DFT results

| crystal | symmetry | case | method | film refractive index at 340 nm | extinction coefficient k of the film at 340 nm |
|---|---|---|---|---|---|
| VW₂Si₆ | I4/mmm | gap: HSE06, wavelength: 340, period: 100, width: 30, height: 150 | r2SCAN, with independent particles | 4.51 | 2.30 |